Simulation summary

| compound | symmetry | system | method | remark | result |
|---|---|---|---|---|---|
| Ge(001)-(2×1):H | - | reaction BCl3(g) + H* → BCl2* + HCl(g) (exchange with a surface group; the two bonds swap partners) at a surface Ge atom, 2.56 nm² supercell | RPBE//r2SCAN+rVV10 | not checked against measurements | E_ads before reaction (negative = bound) 0.48 eV; reaction energy after desorption of the gaseous product, relative to the separated reactants 0.75 eV; energy of reaction from isolated reactants to adsorbed products, before any product desorbs 0.90 eV; energy cost of desorbing the gaseous product from the surface -0.15 eV |
| a free-standing (011) film of 8 cation layers cut from polar orthorhombic (Pca21) ZrO2 | - | polar axis c, with 2 H2O taken up on each face and 1 × (H⁺ taken off on the positive face and H⁺ added on the negative face) per 38 Å² cell | r2SCAN on r2SCAN+rVV10 geometries | not checked against measurements; rough, as the bare film leaves this phase | H2O adsorption energy per cell relative to the bare film (negative = favorable) -4.921 eV |
| H-transfer step NH3(ad) + hfac(ad) → NH2(ad) + hfacH(ad) on the (111) facet of Ir | - | Hhfac: hexafluoroacetylacetone (enol), hfac: hexafluoroacetylacetonate | harmonic transition-state theory on RPBE//rev-vdW-DF2 | - | log10 of the reverse rate constant in s⁻¹ at 300 °C, per site at unit coverages 9.7 |
| amorphous In-Ga-Zn oxide (In:Ga:Zn = 2:1:2) | - | Ga atom (with a share of the trapped electrons; neighbours O at 1.88, 1.90 and 1.92 Å; nearest metal In at 2.59 Å; 2.57 Å from the defect) at an O vacancy holding one H (charge -1; as H on metal; the missing O was bonded to 2 Ga and 1 Zn; nearest metals Zn at 1.7 Å, Ga at 1.8 Å, Ga at 2.6 Å, Zn at 2.9 Å and In at 3.2 Å) | HSE06 ΔSCF on r2SCAN geometries | not checked against measurements; a learned potential made the glass; it may ionize in a larger cell; metals trap two of the electrons, and in HSE06 such forms are almost never as stable as charge +1; includes a lasting rearrangement of the glass; without the cell's charged background, about 0.2 eV higher per unit of positive charge | Ga 2p core-level shift (CLS) from the mean Ga binding energy in the pristine film -0.44 eV |
| monoclinic HfO2(-111) with hydroxyl coverages of 2.3 OH/nm² (terminal) and 2.3 OH/nm² (bridging) | - | reaction O-HfCl3* + H2O → O-HfCl2(OH)* + HCl (co-reactant's ligand exchange; following O-H* + HfCl4 → O-HfCl3* + HCl; the grafted Hf is bonded to two O and one OH of the surface), 1.31 nm² supercell | r2SCAN+rVV10 | - | length of the newly formed Hf-O bond in the product 2.08 Å |
| calcium and germanium co-doped GaN, hexagonal BN-like polymorph with planarity enforced, 16.7% and 16.7% of cation sites respectively | - | unstressed, disorder represented by a single Ga32Ca8Ge8N48 quasirandom cell | r2SCAN+rVV10 | not checked against measurements | energy difference from the wurtzite phase, E − E_wurtzite 392.3 meV per formula unit |
| CH3N adsorbed on N/Ti-terminated TiN(100) | - | - | rev-vdW-DF2 | - | net charge of the adsorbed species by Bader analysis -0.78 e; ΔΦ (after minus before adsorption) at one adsorbate per 1.07 nm² 0.35 eV; highest-frequency harmonic mode of the adsorbate 2879 cm-1 |
| Ne + Ca system (two neutral atoms in free space) | - | ΔE = E_pair − ΣE_atom, lowest electronic state identified | scalar-relativistic ωB97M-V | not checked against measurements | interatomic potential energy U(r) at r = 1.5 Å 6.947 eV; interatomic potential energy U(r) at r = 1.6 Å 4.571 eV; interatomic potential energy U(r) at r = 1.8 Å 2.030 eV; interatomic potential energy U(r) at r = 2 Å 0.986 eV; interatomic potential energy U(r) at r = 2.2 Å 0.554 eV; interatomic potential energy U(r) at r = 2.4 Å 0.354 eV |
| gaseous OCH3 | - | name: methoxy radical | ωB97X-D3(BJ) | - | Hirshfeld charge of the CH3 group 0.14 e; Hirshfeld partial charge on oxygen -0.14 e; Hirshfeld group spin population ρ_spin(CH3) 0.17; Hirshfeld atomic spin population of oxygen 0.83 |
| Na + Cr system (two neutral atoms in free space) | - | b = 0 trajectory on the lowest electronic state found, as a function of relative translational energy | scalar-relativistic LDA | not checked against measurements | closest-approach distance at 1000 eV 0.4114 Å; closest-approach distance at 3000 eV 0.2611 Å |
| gas-phase dissociative ionization e⁻ + SnMe3(OSiH3) → SnMe3 + SiH3O⁺ (rearranged) + 2 e⁻ | - | - | r2SCAN-D4//ωB97X-D3(BJ) | not checked against measurements | minimum energy thermochemically required for the reaction at 0 K 10.56 eV |
| CuAu-type InGaAs2 | - | Vac_{In} defect, total magnetization (μB): 2 for q = -1, 1 for q = -2 | r2SCAN + one-dimensional multiphonon theory with HSE06 coupling | one charge would lose its carrier to a band; the carrier changes its orbital on the way; from an extrapolated curve; other routes probably dominate; such values missed their lab check badly, and real capture can be far faster | direct NMP hole capture cross section, 300 K, charge state -2 2.1e-15 cm² |
| dried non-crystalline SiO2 featuring exposed, strained Si sites and free OH groups at an areal density of 1.4 nm⁻² | - | reaction aniline → NHPh* + H* (by N-H scission, opening one of the surface's Si-O bonds), supercell area 1.45 nm², p_gas = 10 Pa | transition-state theory on r2SCAN+rVV10 | this method missed its lab check on sticking probabilities; one patch of a glass that a learned potential made; the product can fall back, so it assumes a further step that takes 1 s; the slab has a lower form | log10(r_net / s⁻¹) per site at 150 °C, competing reactions neglected 3.5; log10(r_net / s⁻¹) per site at 250 °C, competing reactions neglected 3.0; log10(r_net / s⁻¹) per site at 350 °C, competing reactions neglected 1.7; log10(r_net / s⁻¹) per site at 450 °C, competing reactions neglected -0.4 |
| [Cu(OH)3(H2O)] dissolved in water | - | square-planar geometry, singlet state | B3LYP-D4/C-PCM with no outer waters | - | O-H bond distance (most positive H) 0.974 Å; E_ZPE 172.2 kJ/mol; ligancy of Cu 4 |
| β-silicon nitride | - | Sb_{N} defect, charge +1, spin 1/2, on the N site with 3 Si at a mean 1.74 Å, about Cs symmetry, nucleus: Si with 4 N at 1.70 to 1.84 Å, 4.99 Å from the atom with the most spin | PBEsol on HSE06 geometries | this charge is never the stable one; the isotropic part lacks core polarization | isotropic hyperfine interaction with the ²⁹Si nucleus -13.3 MHz; b(²⁹Si) (A∥ = a + 2b) -0.95 MHz |
| amorphous In-Ga-Zn oxide (In:Ga:Zn = 5:1:3) | - | In atom (with a share of the trapped electrons; neighbours O at 2.15, 2.17, 2.19 and 2.36 Å; nearest metal In at 3.11 Å; 3.06 Å from the defect) at interstitial H (charge -1; as a hydroxyl; nearest metals Zn at 2.4 Å, In at 2.6 Å, In at 2.7 Å, In at 2.7 Å and In at 2.8 Å) | LAK on r2SCAN geometries | such values missed their lab check, which had only other elements; a learned potential made the glass; it may ionize in a larger cell; metals trap two of the electrons, and in HSE06 such forms are almost never as stable as charge +1; the sign means little, as η is near 1 | C_Q (e²qQ/h) of ¹¹⁵In -158 MHz; electric field gradient asymmetry parameter 0.96 |
| gadolinium-doped tetragonal ZrO2 (space group P42/nmc) with Gd on 6.25% of its cation sites and compensating vacancies on 1.56% of its O sites | - | film constrained in plane to the (001) net of the polar phase, biaxially strained by -3%, own lowest-energy orientation, alloy modeled by one Zr30Gd2O63 SQS | r2SCAN+rVV10 | - | Born effective charge Z* of Gd (average) 4.06 e; Born effective charge Z* of Zr (average) 5.44 e; Born effective charge Z* of O (average) -2.72 e |
| clean Si(001)-2×1 | - | reaction PH3(g) → PH2* + H* (dissociative adsorption; PH2 goes to the Si atom and H to the As atom) at the two atoms of one dimer (bare Si and bare As), 2.36 nm² cell | transition-state theory on rev-vdW-DF2//r2SCAN+rVV10 | r2SCAN+rVV10 missed its lab check on barriers; a higher saddle may lie on the way; the adsorbed state is at another site | log10(k/s⁻¹) from the adsorbed state at 400 °C 4.2; log10(k/s⁻¹) from the adsorbed state at 600 °C 6.1; log10(k/s⁻¹) from the adsorbed state at 800 °C 7.3; log10(k/s⁻¹) from the adsorbed state at 1000 °C 8.1 |
| P42/nmc tetragonal Hf0.5Zr0.5O2 containing 12.5% lanthanum and 12.5% tantalum on the metal sites | - | unstressed, disorder represented by a single Hf12Zr12La4Ta4O64 quasirandom cell | r2SCAN+rVV10 | not checked against measurements; the tetragonal cell is distorted, and is tetragonal only on average; the atoms moved further after the cell was relaxed, which leaves some stress | pseudocubic short-axis length 5.148 Å; intermediate pseudo-cubic cell parameter 5.159 Å; max(a_pc, b_pc, c_pc) 5.228 Å |
| formation of WO2Cl and HCl from WO2Cl2 and a free H atom via gas-phase abstraction | - | - | ωB97M-V//ωB97X-D3(BJ) | - | Eckart tunnelling factor κ at 100 °C for the highest TS 1.3; Eckart tunnelling factor κ at 200 °C for the highest TS 1.2; Eckart tunnelling factor κ at 300 °C for the highest TS 1.1; Eckart tunnelling factor κ at 400 °C for the highest TS 1.1 |
| amorphous ternary oxide containing gallium and zinc in a mole ratio of 1 to 5 | - | O atom (neighbours Zn at 1.91 Å (which has 3 O), Zn at 2.01 Å (4 O), Zn at 2.05 Å (4 O), Zn at 2.08 Å (4 O); 3.82 Å from the defect) at an O vacancy holding one H (charge 0; as H on metal; the missing O was bonded to 5 Zn; nearest metals Zn at 2.0 Å, Zn at 2.2 Å, Zn at 2.2 Å, Zn at 2.4 Å and Zn at 2.4 Å) | LAK on r2SCAN geometries | a learned potential made the glass; it may ionize in a larger cell; this form is never the stable one in HSE06 | s-orbital spin population in the atom's PAW sphere 0.005 electrons; spin-up minus spin-down p occupancy of the atom's PAW sphere 0.054 electrons |
| Si0.5Ge0.5(100)-(2×1) with one H per dimer atom | - | etch step (*Ge)(*Si)SiF2 + HF(g) → (*Si)SiF3 + *GeH (HF breaking the Si-Ge back bond; once the site has reacted with 1 HF), Si site starting with two Si–F bonds (1.60, 1.60 Å), one Si–Si bond (2.35 Å) and one Si–Ge bond (2.38 Å), 1.22 nm² periodic cell | ωB97M-V//r2SCAN+rVV10 with a CCSD(T) cluster correction | not checked against measurements; one random arrangement of the alloy | E_ads before reaction (negative = bound) -0.14 eV; reaction energy from the separated reactants to the product -1.09 eV |
| bare Ru(0001) versus α-cristobalite SiO2(101) with 4.9 Si-H per nm² | - | initial uptake of tricarbonyl(trimethylenemethane)ruthenium after the inhibitor (dimethylamino)trimethylsilane (100 Pa; a layer with a one-molecule gap in each cell wherever it stays), precursor partial pressure 10 Pa | transition-state theory on r2SCAN+rVV10 (no better than guessing on published processes) | this method missed its lab check on sticking probabilities; first steps on ideal surfaces, not a film's selectivity; this approach missed its lab check on selectivity; uptake on H-terminated cristobalite may be too high; uptake on Ru(0001) may be too high | log10 of the uptake rate on Ru(0001) over that on H-terminated cristobalite (150 °C) 21.7; log10 of the uptake rate on Ru(0001) over that on H-terminated cristobalite (250 °C) 18.1; log10 of the uptake rate on Ru(0001) over that on H-terminated cristobalite (350 °C) 15.7 |
| adsorbed CHCCH on Rh(111) | - | - | r2SCAN+rVV10//rev-vdW-DF2 | the same calculation in rev-vdW-DF2 missed its lab check; the slab's lower magnetic state isn't used | E_f (vs. CH4(g), H2(g)) 3.31 eV |
| bare Ru(0001) | - | intact adsorbed EtSH, coverage 0.99 per nm² | r2SCAN on r2SCAN+rVV10 geometries | at best metastable, as a reacted form is lower | work function of the adsorbate-covered surface 3.94 eV |
| surface-fluorinated α-Al2O3(0001), 15.3 F nm⁻² | - | ligand transfer F* + AlCl(CH3)2 → Cl* + AlF(CH3)2, which hands Cl to a top Al atom (originally bonded to 3 O and 3 F), 1.37 nm² supercell | RPBE//r2SCAN+rVV10 | r2SCAN+rVV10 missed its lab check on barriers; a surface atom is also pulled from its site | intrinsic barrier from the adsorbed state 1.42 eV; relative energy of the transition state, with the separated reactants as zero 1.65 eV; activation energy of the reverse reaction, measured from the adsorbed products 0.61 eV |
| *CH3CH(CH3)OH → *CH3CH(CH3)O + *H on Al3Ti(110) (Al-terminated) | - | - | harmonic transition-state theory on rev-vdW-DF2 | this method missed its lab check on barriers | log10 of the forward rate constant in s⁻¹ at 200 °C 8.4; log10 of the forward rate constant in s⁻¹ at 300 °C 9.2; log10 of the forward rate constant in s⁻¹ at 400 °C 9.7; log10 of the reverse rate constant in s⁻¹ at 300 °C, per site at unit coverages 1.1; log10 of the reaction probability per gas-surface collision at 300 °C -0.6 |
| aluminum-doped tetragonal HfO2 (space group P42/nmc) with Al on 6.25% of its cation sites and compensating vacancies on 1.56% of its O sites | - | film constrained in plane to the (111) net of the polar phase, biaxially strained by -1%, own lowest-energy orientation, alloy modeled by one Hf30Al2O63 SQS | DFT (LDA) | the same calculation in r2SCAN+rVV10 missed its lab check; the tetragonal cell is distorted, and is tetragonal only on average | ε_r^S (static, mean) 26.9; static relative permittivity perpendicular to the film plane, strain held fixed, 4-fold axis inclined about 55° to the normal 28.8; lowest principal static κ at fixed strain 20.3; intermediate principal static dielectric constant (strain-clamped) 26.6; maximum principal static dielectric constant, strain-clamped 33.8 |
| amorphous mixed oxide of indium, gallium and zinc in the atomic proportions 1:1:4 | - | nearest metal to an H on metal at an O vacancy holding one H (charge -1; with two electrons trapped on metals) | DFT-r2SCAN | such values missed their lab check; a learned potential made the glass; most sites may ionize in a larger cell; some sites include a lasting rearrangement of the glass; most sites are probably less stable than at charge +1 | max abs(C_Q) of ⁷¹Ga for 4 sites with Ga as that atom 24.1 MHz; 1σ scatter in the magnitude of C_Q(⁷¹Ga) over 4 sites occupied by Ga 5.6 MHz |
| the gas-phase dissociative electron attachment e⁻ + GeH2Et → GeH2⁻ + C2H5 | - | - | B2GP-PLYP-D3(BJ)//ωB97X-D3(BJ) | not checked against measurements | minimum energy thermochemically required for the reaction at 0 K 1.00 eV |
| Ca-Si co-doped wurtzite GaN with 8.33% Ca and 8.33% Si on the cation sites | - | (0001) thin film under +2% biaxial strain, one quasirandom Ga40Ca4Si4N48 supercell, monodomain state | r2SCAN+rVV10 | not checked against measurements | elastic constant C11 288 GPa; elastic constant C12 102 GPa; elastic constant C13 98 GPa; elastic constant C33 307 GPa; elastic constant C44 88 GPa |
| MgO | Fm-3m | Na on Mg's site next to a vacancy of Mg, in its lowest form at each charge | DFT-HSE06 | not checked against measurements | relaxation volume in charge state +1 with the Fermi level at the valence band maximum 8.3 Å3; V_rel (q = +1, E_F = CBM) 18.7 Å3 |